First-principles data

Cs2KCdF5 in Immm was studied in r²SCAN, where its volume equals 21.6 Å³ per atom. LaCoF5 in C2/c, monoclinic was studied in r2SCAN+U, where its electrons per atom (filled shells, F 2p) equals 5.6 and its band centre from the valence band top (filled shells, F 2p) equals -3.76 eV. Within r²SCAN, Y6SiAs2S3 in C2/m, monoclinic is found to have a unscreened plasma energy of free electrons of 4.25 eV, a least unscreened plasma energy over polarisations of 4.18 eV, a lowest plasmon of 16.85 eV, a sunlight absorbed by an opaque piece of 61 %, a daylight through a 10 nm film of 55 % and a width of hyperbolic range of 0.00 eV. Cu2P8Se3Br2 in Pbcm was studied in r2SCAN+rVV10 shifted to the HSE06 gap, where its refractive index at long wavelengths equals 2.60, its electronic permittivity equals 6.73, its refractive index at 589 nm equals 2.82, its birefringence at long wavelengths equals 0.108, its birefringence at 589 nm equals 0.169 and its onset of direct absorption at 1 per μm equals 2.48 eV. Within r2SCAN+rVV10, WMoSe4 in P-6m2, hexagonal is found to have a mean Bader charge (W) of 1.17 e, a mean Bader charge (Mo) of 1.06 e and a mean Bader charge (Se) of -0.56 e. Rb3Ta2NCl10 in I4/mmm, tetragonal was studied in r2SCAN+rVV10, where its electrons per atom (filled shells, Rb 4p) equals 6.0, its band centre from the valence band top (filled shells, Rb 4p) equals -8.57 eV, its electrons per atom (filled shells, Ta 5d) equals 2.7, its band centre from the valence band top (filled shells, Ta 5d) equals -2.90 eV, its electrons per atom (filled shells, N 2p) equals 3.9 and its band centre from the valence band top (filled shells, N 2p) equals -1.73 eV. Within r²SCAN, YRhGe in P-62m, hexagonal is found to have a field gradient Vzz (Y) of -0.72 ×10²¹ V/m², a field gradient's asymmetry (Y) of 0.59, a field gradient Vzz (Rh) of 1.89 ×10²¹ V/m² and a field gradient's asymmetry (Rh) of 0.83. Within r²SCAN, Ca2Cu3Ge in P63/mmc, hexagonal is found to have a quadrupole coupling size (Cu) of 15.2 MHz, a highest NQR line (Cu) of 8.13 MHz, a field gradient Vzz (Ge) of 4.27 ×10²¹ V/m², a field gradient's asymmetry (Ge) of 0.00, a quadrupole coupling size (Ge) of 20.2 MHz and a highest NQR line (Ge) of 3.37 MHz. Within r²SCAN, Zr6AuGa in Pm-3 is found to have a volume of 20.7 Å³ per atom. Within r²SCAN, BaIn5 in Cmmm is found to have a permittivity at 633 nm (ε1) of -25 and a permittivity at 633 nm (ε2) of 21. Within r²SCAN, HfTi5In4 in P4/mmm, tetragonal is found to have a mean Bader basin volume (Hf) of 20.6 Å³, a mean Bader basin volume (Ti) of 14.9 Å³ and a mean Bader basin volume (In) of 24.8 Å³. SrPtSn2 in P21/m, monoclinic was studied in r²SCAN, where its unscreened plasma energy of free electrons equals 4.40 eV, its least unscreened plasma energy over polarisations equals 3.45 eV, its lowest plasmon equals 12.11 eV, its sunlight absorbed by an opaque piece equals 46 %, its daylight through a 10 nm film equals 32 % and its width of hyperbolic range equals 0.00 eV.